Within MACE-MPA-0 (machine-learned potential), GeSiO4 (space group C2) (-3% uniaxial strain along [001]) is found to have a V/N of 16.1 A^3/atom.